Calculated properties

Cd₄S₂TeSe (I4̄2m)
functional: PBE+D3(BJ)
mixing enthalpy with respect to P4̄m2 Cd₂SSe and P4̄m2 Cd₂STe: 0.760 meV atom⁻¹